{"compound": "gas-phase addition MoO2(acac)2 + HCl → MoO(acac)2(OH)Cl", "system": "acac: acetylacetonate", "method": "PBE0-D3(BJ)//ωB97X-D3(BJ)", "remark": "not checked against measurements", "reaction enthalpy at 298 K [kJ/mol]": -1.4}
{"compound": "gas-phase reaction GaMe2(NHiPr) → GaMe2(NH2) + propene", "method": "ωB97M(2)//PBE0-D3(BJ)", "remark": "not checked against measurements", "reaction enthalpy at 298 K [kJ/mol]": 68.7}
{"compound": "gas-phase reaction Sb(NMe2)3 + H2O → Sb(NMe2)2(OH) + HNMe2", "method": "CCSD(T)//PBE0-D3(BJ)", "remark": "not checked against measurements", "reaction enthalpy at 298 K [kJ/mol]": -21.9}
{"compound": "bimolecular gas-phase exchange MoO2F2 + SiH2Cl2 → MoO2ClF + SiH2ClF", "method": "CCSD(T)//ωB97X-D3(BJ)", "remark": "not checked against measurements", "reaction enthalpy at 298 K [kJ/mol]": -54.6}
{"compound": "gas-phase reaction Rh(iPr-amd)3 + NH3 → Rh(NH2)(iPr-amd)2 + HiPr-amd", "system": "iPr-amd: N,N'-diisopropylacetamidinato", "method": "ωB97M-V//PBE0-D3(BJ)", "remark": "not checked against measurements", "reaction enthalpy at 298 K [kJ/mol]": 148.3, "Gibbs energy of reaction at 298 K and 1 bar [kJ/mol]": 118, "Gibbs energy of reaction at 500 K and 1 bar [kJ/mol]": 98, "Gibbs energy of reaction at 700 K and 1 bar [kJ/mol]": 79}
{"compound": "the gas-phase reaction Ni(iPr-dad)2 → Ni(iPr-dad) + iPr-dad", "system": "iPr-dad: 1,4-diisopropyl-1,4-diazabutadiene", "method": "ωB97M-V//PBE0-D3(BJ)", "remark": "not checked against measurements; spin-contaminated; a ground state's spin is unsure", "reaction enthalpy at 298 K [kJ/mol]": 241.4}
{"compound": "the gas-phase reaction GaH2I → GaH + HI", "method": "PBE0-D3(BJ)", "remark": "not checked against measurements", "reaction enthalpy at 298 K [kJ/mol]": 198.9, "reaction entropy at 298 K and 1 bar [J/(mol K)]": 122}
{"compound": "gas-phase reaction MoOF4 + Si(OH)(OSiH3)3 → MoO(OH)F3 + SiF(OSiH3)3", "system": "second reactant: a molecular model of a lone silanol; surface modeled: silica", "method": "CCSD(T)//ωB97X-D3(BJ)", "remark": "not checked against measurements", "reaction enthalpy at 298 K [kJ/mol]": -20.4}